Relaxed structures from a DFT study of Fe on In's site at the P core of the 30° Shockley partial in InP (F-43m)

They can include metastable forms and reference structures, such as a clean host or a free molecule. Learned potentials proposed many of the starting structures, and made any amorphous part.

The defect in the dipole's cell (FeIn287P288, charge -1, net moment 4 μB), relaxed in r2SCAN:
576
Lattice="22.3452 -20.4671 0.9988 21.172 20.4671 -0.9253 0 0 16.707" pbc="T T T"
P 13.006 9.782 -0.408
In 27.548 7.22 -0.256
P 27.514 9.777 -0.256
In 15.433 10.625 -0.278
In 29.909 10.649 -0.341
P 17.89 6.379 -0.231
P 25.142 6.373 -0.196
In 20.306 7.221 -0.194
P 20.284 9.779 -0.208
In 22.697 10.627 -0.203
P 15.468 13.189 -0.25
P 22.703 13.184 -0.162
In 17.892 14.04 -0.172
In 25.11 14.039 -0.198
In 25.214 3.817 -0.136
P 17.969 16.599 -0.077
P 25.139 16.593 -0.113
In 20.393 17.469 -0.055
In 15.77 0.408 0.017
In 22.931 0.412 0.022
In 27.995 -2.981 0.234
In 13.538 -2.973 0.293
P 30.53 -7.232 0.391
P 32.976 -3.742 0.368
In 11.175 -6.544 0.482
In 32.95 -6.324 0.483
P 11.227 -4.035 0.488
P 8.739 -7.278 0.622
In 6.359 -2.998 0.738
In 35.418 -2.928 0.849
P 6.418 -0.439 0.864
In 4.085 0.467 0.989
P 42.967 -0.439 1.102
In 40.572 0.425 1.169
P 4.416 3.003 1.246
P 35.622 -0.396 1.281
In 6.875 3.824 1.3
P 6.927 6.384 1.42
In 35.926 3.888 1.519
P 9.982 -0.625 1.622
P 35.969 6.439 1.559
In 9.371 7.187 1.605
P 11.895 2.915 1.714
P 33.521 3.127 1.69
In 31.145 7.29 1.703
P 31.13 9.836 1.731
In 11.797 10.666 1.661
In 14.299 3.817 1.833
P 14.244 6.379 1.759
P 28.762 6.386 1.827
In 16.666 7.223 1.847
P 16.655 9.784 1.822
In 26.312 10.628 1.839
P 19.175 2.973 1.949
In 28.824 3.826 1.887
P 21.522 6.374 1.902
In 23.933 7.221 1.892
P 23.904 9.778 1.883
In 19.074 10.63 1.879
P 19.095 13.19 1.92
P 26.308 13.184 1.877
In 21.51 14.045 1.936
P 31.265 -0.453 1.978
P 26.425 2.968 1.956
In 21.586 3.817 1.966
P 21.573 16.603 2.03
In 23.986 17.471 2.001
P 24.17 -0.442 2.108
In 12.269 0.393 2.082
In 19.319 0.422 2.123
In 26.57 0.413 2.07
P 16.919 -0.428 2.166
P 19.532 -17.481 2.299
In 21.94 -16.619 2.251
P 22.007 -14.06 2.337
In 24.425 -13.212 2.341
In 21.992 -6.391 2.34
P 21.924 -3.836 2.263
In 17.089 -2.977 2.299
In 24.337 -2.993 2.27
In 33.51 0.66 2.332
In 17.199 -13.189 2.398
P 24.446 -10.652 2.373
P 17.2 -10.635 2.427
In 19.608 -9.791 2.377
In 26.868 -9.809 2.416
P 19.58 -7.236 2.359
P 26.856 -7.249 2.385
In 14.746 -6.389 2.445
P 14.696 -3.837 2.4
P 29.232 -3.84 2.356
In 31.653 -2.951 2.393
In 29.28 -6.398 2.459
In 9.966 -3.081 2.467
P 31.731 -10.698 2.557
In 12.373 -9.809 2.566
P 12.353 -7.261 2.607
P 34.165 -7.223 2.598
In 7.537 -6.429 2.718
In 36.599 -6.402 2.827
P 7.564 -3.881 2.779
In 7.853 0.422 2.801
P 36.661 -3.841 2.919
In 39.108 -3.009 3.018
P 2.988 -0.437 3.098
P 39.373 -0.459 3.239
In 0.598 0.435 3.161
In 36.982 0.375 3.351
P 8.14 2.928 3.381
P 37.1 2.96 3.571
In 10.603 3.714 3.74
P 10.587 6.303 3.726
In 34.773 7.273 3.665
In 32.378 3.987 3.806
P 32.344 6.515 3.795
In 13.003 7.207 3.829
P 13.007 9.784 3.771
In 29.926 10.662 3.832
P 17.887 6.373 3.949
In 27.555 7.237 3.917
P 27.525 9.793 3.919
In 15.432 10.634 3.9
P 15.458 13.199 3.928
P 15.524 2.969 3.966
P 30.034 2.968 3.963
In 17.947 3.813 4.024
In 25.213 3.82 4.036
P 25.15 6.378 3.978
In 20.305 7.22 3.985
P 20.287 9.779 3.969
In 22.701 10.633 3.975
P 22.718 13.193 4.014
In 17.883 14.041 4.01
In 25.128 14.053 3.979
In 30.12 0.387 4.105
P 22.811 2.969 4.061
P 17.948 16.599 4.113
P 25.196 16.615 4.063
In 20.37 17.465 4.127
P 27.729 -0.453 4.196
P 20.568 -0.436 4.2
In 15.655 0.421 4.231
In 22.963 0.416 4.185
P 23.136 -17.474 4.337
In 25.559 -16.614 4.34
In 20.712 -2.987 4.345
In 18.319 -16.626 4.397
P 25.633 -14.056 4.434
In 20.797 -13.207 4.43
P 23.206 -7.242 4.436
In 18.373 -6.391 4.45
P 18.312 -3.838 4.38
P 25.562 -3.847 4.378
In 27.982 -2.996 4.418
P 13.219 -0.43 4.351
P 18.388 -14.062 4.475
In 28.061 -13.214 4.499
P 20.811 -10.647 4.464
P 28.094 -10.649 4.516
In 15.999 -9.792 4.527
In 23.227 -9.8 4.457
P 15.969 -7.241 4.518
In 25.626 -6.403 4.462
P 32.991 -3.731 4.542
In 13.476 -2.976 4.473
P 13.6 -10.652 4.622
In 30.524 -9.804 4.625
P 30.535 -7.228 4.566
In 11.115 -6.346 4.67
In 32.955 -6.316 4.657
P 11.056 -3.758 4.685
P 8.734 -7.253 4.798
In 6.442 -2.994 4.908
In 35.459 -2.969 5.019
P 6.748 -0.436 4.998
In 4.305 0.427 5.137
In 33.592 0.654 5.131
P 42.889 -0.442 5.29
In 40.499 0.428 5.371
P 4.45 2.983 5.413
P 35.84 -0.47 5.483
In 6.893 3.813 5.464
P 6.936 6.378 5.585
In 35.953 3.896 5.677
P 35.976 6.446 5.741
In 9.371 7.199 5.785
In 11.797 10.671 5.838
P 11.842 2.886 5.93
P 33.565 3.105 5.863
P 14.23 6.358 5.944
In 31.139 7.299 5.901
P 31.127 9.842 5.913
In 14.274 3.79 6.032
In 28.812 3.831 6.03
P 28.756 6.391 6
In 16.656 7.213 6.025
P 16.65 9.776 5.996
In 26.311 10.622 6.016
P 19.187 2.975 6.127
P 26.415 2.969 6.13
In 21.597 3.819 6.143
P 21.526 6.375 6.078
In 23.937 7.22 6.066
P 23.904 9.776 6.059
In 19.071 10.625 6.055
P 19.097 13.185 6.092
P 26.301 13.176 6.06
In 21.512 14.044 6.107
P 31.468 -0.383 6.18
P 21.578 16.603 6.194
In 23.989 17.479 6.159
P 16.963 -0.434 6.283
P 24.141 -0.445 6.3
In 19.355 0.423 6.268
In 26.532 0.414 6.27
In 21.926 -16.616 6.43
P 21.92 -3.837 6.449
P 19.515 -17.479 6.476
P 22.002 -14.057 6.513
In 24.418 -13.201 6.519
P 24.447 -10.642 6.548
P 19.577 -7.234 6.545
In 21.989 -6.392 6.522
P 14.704 -3.851 6.538
P 29.259 -3.818 6.529
In 17.096 -2.985 6.456
In 24.333 -2.995 6.452
In 17.206 -13.184 6.576
P 17.2 -10.629 6.614
In 19.609 -9.789 6.558
In 26.871 -9.799 6.596
P 26.867 -7.238 6.561
In 14.756 -6.403 6.608
In 29.292 -6.382 6.635
In 31.682 -2.908 6.568
In 12.116 0.401 6.563
P 31.731 -10.69 6.735
In 12.374 -9.818 6.703
P 12.358 -7.271 6.698
P 34.163 -7.219 6.776
In 7.53 -6.446 6.908
In 9.934 -3.096 6.919
In 36.597 -6.403 7.017
P 7.532 -3.9 7.001
P 36.649 -3.844 7.127
In 39.089 -2.994 7.208
P 3.012 -0.426 7.191
In 7.691 0.445 7.235
In 0.616 0.436 7.279
P 39.315 -0.441 7.461
In 36.922 0.452 7.604
P 8.096 2.966 7.583
P 9.942 -0.626 7.751
P 37.1 3.009 7.761
In 34.761 7.286 7.841
P 10.577 6.317 7.907
P 13.007 9.788 7.947
In 10.572 3.734 7.96
In 32.364 3.905 7.954
P 32.352 6.459 7.962
In 12.998 7.212 8.012
In 29.909 10.646 8.014
P 15.552 2.974 8.144
P 29.998 3 8.128
P 17.893 6.387 8.125
In 27.548 7.219 8.098
P 20.285 9.781 8.147
P 27.514 9.775 8.098
In 15.435 10.629 8.078
P 15.468 13.192 8.104
In 30.175 0.451 8.211
P 22.808 2.967 8.244
In 17.962 3.833 8.198
In 25.214 3.817 8.218
P 25.142 6.373 8.158
In 20.311 7.225 8.161
In 22.699 10.628 8.152
P 22.702 13.185 8.192
In 17.893 14.041 8.183
In 25.109 14.038 8.158
P 25.136 16.593 8.242
P 27.781 -0.436 8.342
P 17.969 16.6 8.277
In 20.393 17.47 8.3
P 20.527 -0.43 8.397
In 15.855 0.438 8.396
In 22.932 0.412 8.377
P 23.142 -17.474 8.502
In 25.567 -16.616 8.501
In 20.695 -2.982 8.525
P 13.515 -0.472 8.513
In 18.33 -16.617 8.582
P 25.634 -14.057 8.6
In 20.801 -13.204 8.61
P 20.818 -10.646 8.641
In 23.232 -9.797 8.636
P 23.214 -7.24 8.612
In 18.358 -6.383 8.631
In 25.633 -6.396 8.637
P 18.289 -3.828 8.564
P 25.575 -3.839 8.552
In 27.995 -2.981 8.587
P 18.393 -14.056 8.654
In 28.066 -13.225 8.669
P 28.094 -10.658 8.691
In 15.982 -9.783 8.708
P 15.948 -7.226 8.708
P 30.531 -7.231 8.745
P 32.977 -3.742 8.722
In 13.552 -3.025 8.658
P 13.573 -10.625 8.801
In 30.522 -9.807 8.805
In 11.179 -6.56 8.841
In 32.951 -6.323 8.837
P 11.229 -4.047 8.853
P 8.739 -7.281 8.976
In 6.355 -3.002 9.097
In 35.418 -2.928 9.203
P 6.403 -0.44 9.234
In 4.07 0.468 9.351
P 42.967 -0.439 9.456
In 40.572 0.425 9.523
P 35.623 -0.395 9.635
P 4.413 3.004 9.601
In 6.87 3.828 9.667
P 6.925 6.388 9.776
In 35.926 3.888 9.872
P 35.969 6.44 9.912
P 9.992 -0.634 9.994
P 33.521 3.128 10.043
In 9.367 7.195 9.976
In 11.797 10.668 10.019
P 11.889 2.908 10.088
P 14.242 6.378 10.117
In 31.146 7.291 10.058
P 31.131 9.837 10.087
In 14.294 3.816 10.204
In 28.825 3.826 10.241
P 28.762 6.387 10.181
In 16.664 7.223 10.205
In 23.934 7.222 10.247
P 16.654 9.784 10.177
P 23.905 9.779 10.237
In 19.074 10.631 10.234
In 26.313 10.628 10.194
P 26.309 13.184 10.231
P 31.264 -0.453 10.331
P 19.178 2.976 10.309
P 26.426 2.969 10.31
In 21.589 3.819 10.322
P 21.523 6.376 10.257
P 19.095 13.19 10.274
In 21.51 14.045 10.291
In 26.571 0.414 10.423
P 21.572 16.603 10.384
In 23.985 17.471 10.358
P 24.171 -0.442 10.462
In 19.329 0.425 10.493
In 21.939 -16.619 10.605
P 21.925 -3.836 10.617
In 24.338 -2.993 10.623
P 16.93 -0.419 10.556
In 12.268 0.396 10.561
P 19.531 -17.482 10.652
P 22.007 -14.06 10.69
In 24.424 -13.211 10.696
P 24.446 -10.651 10.726
In 19.609 -9.79 10.73
P 19.581 -7.236 10.713
P 26.857 -7.249 10.739
In 21.992 -6.391 10.693
P 29.232 -3.84 10.709
In 17.091 -2.97 10.657
In 31.653 -2.951 10.746
In 33.511 0.66 10.685
In 17.2 -13.189 10.752
P 17.2 -10.635 10.782
In 26.868 -9.809 10.772
In 14.746 -6.379 10.812
In 29.28 -6.398 10.813
P 14.695 -3.823 10.787
In 9.972 -3.095 10.842
P 31.729 -10.691 10.915
In 12.375 -9.81 10.923
P 12.356 -7.262 10.968
P 34.165 -7.221 10.953
In 7.538 -6.431 11.074
P 7.565 -3.883 11.133
In 36.599 -6.401 11.182
In 7.842 0.43 11.166
P 36.661 -3.841 11.273
In 39.108 -3.009 11.372
P 2.983 -0.437 11.46
In 0.595 0.435 11.518
P 39.373 -0.459 11.592
In 36.982 0.375 11.705
P 8.15 2.932 11.731
P 37.1 2.96 11.924
In 34.774 7.272 12.019
P 10.586 6.292 12.081
P 32.344 6.516 12.149
P 13.006 9.78 12.125
In 10.626 3.696 12.154
In 32.379 3.987 12.159
In 12.998 7.202 12.192
In 29.927 10.667 12.188
P 15.517 2.966 12.327
P 30.034 2.968 12.317
P 17.885 6.371 12.304
P 25.151 6.379 12.332
In 20.302 7.219 12.34
In 27.556 7.239 12.271
P 20.287 9.779 12.323
P 27.527 9.795 12.273
In 15.43 10.631 12.256
In 22.701 10.633 12.329
P 15.457 13.197 12.283
In 25.13 14.054 12.335
P 22.813 2.97 12.417
In 17.936 3.81 12.382
In 25.214 3.822 12.39
P 22.719 13.193 12.368
In 17.882 14.04 12.365
P 25.2 16.615 12.416
P 27.73 -0.453 12.549
In 22.968 0.418 12.542
In 30.12 0.388 12.458
P 17.947 16.598 12.467
In 20.369 17.464 12.481
P 20.576 -0.436 12.563
In 15.599 0.413 12.607
P 23.134 -17.473 12.691
In 18.319 -16.627 12.75
In 25.557 -16.614 12.696
P 18.312 -3.837 12.736
P 25.562 -3.847 12.732
In 20.712 -2.988 12.701
P 18.388 -14.063 12.827
P 25.632 -14.056 12.788
In 20.797 -13.208 12.784
P 20.812 -10.648 12.817
In 23.227 -9.8 12.811
P 23.207 -7.243 12.79
In 18.373 -6.388 12.804
In 25.627 -6.403 12.816
In 27.982 -2.996 12.772
In 28.061 -13.215 12.858
P 28.093 -10.65 12.871
In 15.999 -9.791 12.881
P 15.971 -7.241 12.876
P 30.534 -7.226 12.921
P 32.991 -3.73 12.895
In 13.466 -2.901 12.852
P 13.153 -0.359 12.854
P 13.601 -10.652 12.977
In 30.523 -9.801 12.983
In 11.118 -6.335 13.03
In 32.955 -6.315 13.012
P 11.064 -3.753 13.051
P 8.739 -7.248 13.154
In 6.447 -2.994 13.267
In 35.459 -2.969 13.373
P 6.752 -0.438 13.357
In 4.312 0.427 13.495
In 33.592 0.653 13.484
P 42.887 -0.443 13.646
In 40.498 0.428 13.726
P 35.84 -0.47 13.837
P 4.45 2.983 13.766
In 6.897 3.802 13.82
P 6.939 6.371 13.938
In 35.953 3.895 14.031
P 35.977 6.444 14.095
In 9.375 7.194 14.139
P 33.565 3.104 14.216
In 11.796 10.669 14.192
P 11.834 2.729 14.268
P 14.22 6.327 14.295
In 31.139 7.3 14.255
P 16.646 9.765 14.349
P 31.128 9.843 14.267
In 14.211 3.741 14.386
In 28.812 3.831 14.384
P 21.526 6.375 14.431
P 28.757 6.391 14.354
In 16.64 7.198 14.378
In 23.937 7.222 14.42
P 23.907 9.779 14.413
In 19.066 10.619 14.409
In 26.315 10.629 14.37
P 19.096 13.18 14.445
P 26.311 13.185 14.413
P 31.468 -0.383 14.533
P 19.185 2.974 14.48
P 26.416 2.969 14.484
In 21.594 3.819 14.496
In 21.51 14.042 14.461
P 21.579 16.601 14.548
In 23.991 17.478 14.512
P 16.956 -0.434 14.635
In 19.343 0.423 14.622
In 26.535 0.415 14.624
P 24.145 -0.446 14.655
P 19.514 -17.479 14.829
In 21.925 -16.616 14.784
P 21.921 -3.838 14.803
In 17.085 -2.981 14.809
In 24.333 -2.996 14.805
P 22.001 -14.057 14.867
In 17.206 -13.186 14.929
In 24.418 -13.201 14.874
P 24.447 -10.642 14.902
In 19.609 -9.789 14.911
P 19.579 -7.235 14.898
P 26.866 -7.238 14.915
In 21.99 -6.393 14.875
P 14.696 -3.844 14.893
P 29.259 -3.817 14.883
In 31.682 -2.908 14.922
Fe 12.045 0.406 14.918
P 17.201 -10.632 14.966
In 26.871 -9.8 14.951
In 14.752 -6.39 14.96
In 29.292 -6.381 14.989
P 31.731 -10.693 15.088
In 12.374 -9.815 15.057
P 12.358 -7.27 15.054
P 34.162 -7.221 15.129
In 7.541 -6.425 15.262
In 9.953 -3.013 15.272
In 36.596 -6.404 15.37
P 7.558 -3.879 15.356
P 36.649 -3.845 15.48
P 3.012 -0.427 15.544
In 39.089 -2.994 15.561
In 0.618 0.436 15.633
In 7.762 0.415 15.585
P 39.314 -0.442 15.816
P 8.1 2.953 15.933
In 36.921 0.452 15.958
P 10.068 -0.544 16.063
P 37.1 3.008 16.115
In 34.761 7.285 16.195
In 10.593 3.693 16.253
In 32.364 3.905 16.307
P 10.582 6.292 16.251
P 32.352 6.458 16.315
In 12.995 7.203 16.354
P 15.541 2.959 16.486
P 29.999 3 16.482
In 17.945 3.822 16.546
In 30.176 0.451 16.565
P 22.808 2.966 16.596
P 13.417 -0.452 16.686
P 20.528 -0.432 16.745
P 27.782 -0.436 16.697
P 23.142 -17.474 16.856
In 18.33 -16.617 16.936
In 25.568 -16.617 16.854
P 18.288 -3.83 16.913
P 25.575 -3.839 16.906
In 20.693 -2.984 16.877
P 18.393 -14.057 17.008
P 25.635 -14.058 16.953
In 20.801 -13.204 16.964
In 28.068 -13.228 17.019
P 28.094 -10.66 17.044
P 20.818 -10.646 16.995
In 23.232 -9.798 16.99
P 23.214 -7.24 16.966
In 18.358 -6.384 16.983
In 25.633 -6.396 16.991
In 15.983 -9.786 17.059
P 15.95 -7.232 17.053
P 13.573 -10.626 17.154
In 30.522 -9.808 17.157
